Calculated properties

| compound | case | method | remark | ⁹¹Zr anisotropic hyperfine coupling constant b (A∥ = a + 2b) [MHz] |
|---|---|---|---|---|
| monoclinic zirconia | In_Zr, charge 0, spin 1/2, about C1 symmetry, nucleus: Zr with 7 O at 2.06 to 2.28 Å, 2.13 Å from the atom with the most spin | HSE | a lower, rearranged state exists; the isotropic part lacks core polarization | 0.49 |